Task: estimate the HSE06 result for Y3ScGa2Se6 (space group Cm) (+1.6% biaxial strain in the (100) plane).
Answer: calculated band gap E$_{g}$ 0.0 eV

Task: estimate the r2SCAN result for Co$_{3}$Ir (space group C2/m).
Answer: calculated band gap E$_{g}$ 0.0 eV

Q: What does MS-B86bl give for copper(I) dicyanamide (CuC$_{2}$N$_{3}$) (space group Pnma) (under 12 GPa pressure)?
A: The calculated band gap E$_{g}$ is 2.0 eV.

Task: estimate the HSE06 result for iron(III) selenide (Fe$_{2}$Se$_{3}$) (space group R$\bar{3}$) (ferromagnetic order).
Answer: calculated band gap E$_{g}$ 0.0 eV

Task: estimate the WC result for B8 beryllium telluride.
Answer: calculated band gap E$_{g}$ 0.0 eV
Experimentally, BeTe (F-43m) has a band gap of 2.8 eV (indirect).

Task: estimate the HSE06 result for chalcopyrite silver aluminum sulfide.
Answer: calculated band gap E$_{g}$ 3.2 eV
Experiment gives AgAlS2 (I-42d) a band gap of 3.13 eV (chalcopyrite).

Task: estimate the PBEsol+DMFT result for δ-Ni$_{3}$Ta (uniaxial strain ∥ [100]: -1%).
Answer: calculated band gap E$_{g}$ 0.0 eV

Q: What does r2SCAN give for IrMnPt$_{6}$ (space group I4/mmm) (under biaxial strain of -1.2% in the (001) plane)?
A: The calculated band gap E$_{g}$ is 0.0 eV.